Within GGA-PBEsol, GeO8Sn2Zn2 (#5) (remark: doubtful: the cell and its end members may not have kept one structure) is found to have an energy of mixing from Zn2Ge3O8 and Zn2Sn3O8 in the C2/m structure of 14.86 meV/atom.